Simulation summary

rhombohedral Sr$_2$Au$_3$Ge (R$\bar{3}$m) by HSE => DOS near E$_F$ (about ±0.2 eV) 0.354 states/eV per atom, shear modulus (VRH average) 22.74 GPa, isotropic Young's modulus in the Voigt–Reuss–Hill (VRH) scheme 61.10 GPa, elastic stiffness coefficient c$_{11}$ 100.8 GPa, elastic stiffness coefficient c$_{12}$ 48.22 GPa, elastic stiffness coefficient c$_{13}$ 48.97 GPa
trigonal Mg$_2$Rh (P$\bar{3}$m1) by r²SCAN => DOS near E$_F$ (about ±0.2 eV) 0.425 states/eV per atom, free-carrier plasma energy averaged over all directions 5.210 eV, ħω_p,ab 5.288 eV, ω$_p$ ∥ c 5.050 eV, ρ$_{0λ}$ averaged over transport directions 12.13 10⁻¹⁶ Ω m², (ρλ)_ab 11.82 10⁻¹⁶ Ω m²
Ti2TaIn (P4/mmm) by optB88-vdW => DOS near E$_F$ (about ±0.2 eV) 0.996 states/eV per atom, average v$_F$ 3.247 10⁵ m/s
hexagonal VIrCo (P6$_3$/mmc), under biaxial strain of -0.75% in the (0001) plane by MS2 => DOS near E$_F$ (about ±0.2 eV) 0.659 states/eV per atom
cubic Zr$_3$Pt (Pm$\bar{3}$n) by WC (remark: doubtful: the average over energy may be far from the value at the Fermi level itself, and can even change the other way) => DOS near E$_F$ (about ±0.2 eV) 1.163 states/eV per atom
cubic ScZrMn$_4$ (F$\bar{4}$3m) by r²SCAN (remark: doubtful: the cells may be in different spin or electronic states, so their differences needn't come from the stated change) => DOS near E$_F$ (about ±0.2 eV) 1.041 states/eV per atom, spin polarisation near the Fermi level -69.56 %, shear modulus (VRH average) 57.19 GPa, isotropic Young's modulus in the Voigt–Reuss–Hill (VRH) scheme 138.9 GPa, elastic stiffness coefficient c$_{11}$ 147.4 GPa, elastic stiffness coefficient c$_{12}$ 47.68 GPa
tetragonal GaAl$_2$N$_2$Sb (I$\bar{4}$m2), lattice parameters set to GaAl$_2$N$_2$As values by GGA-PBEsol => DOS near E$_F$ (about ±0.2 eV) 0.261 states/eV per atom, free-carrier plasma energy averaged over all directions 4.581 eV, ħω_p,ab 5.495 eV, ω$_p$ ∥ c 1.603 eV, ρ$_{0λ}$ averaged over transport directions 17.12 10⁻¹⁶ Ω m², (ρλ)_ab 12.26 10⁻¹⁶ Ω m²
tetragonal HfNb$_2$N (P4/nmm) by r²SCAN => DOS near E$_F$ (about ±0.2 eV) 0.768 states/eV per atom